Simulation summary

According to r2SCAN meta-GGA, a Ga atom (bonded to 5 O; to 4 O without the defect; 2.44 Å from the defect) at interstitial H (charge -1; as a hydroxyl; nearest metals Zn at 2.4 Å, Ga at 2.4 Å, Zn at 2.7 Å, In at 3.1 Å and In at 3.3 Å) in am-InGaZnO4 (remark: not checked against measurements; a learned potential made the glass; metals trap two of the electrons, and in HSE06 such forms are almost never as stable as charge +1; includes a lasting rearrangement of the glass; without the cell's charged background, about 0.2 eV higher per unit of positive charge; with the core hole its sign may differ) has an initial-state ΔBE(Ga 1s) vs. the Ga mean in the defect-free film of 0.08 eV and a defect-induced initial-state shift in the Ga 1s binding energy of the same atom of 0.01 eV.